HSE gives the potassium rubidium manganese fluoride KRbMn2F6 in Fm-3m (remark: not the ground state; doubtful: it includes the strain energy of another functional's geometry) an E_mix (ref. RbMnF3 and KMnF3, both Pm-3m) of 0.956 meV/atom.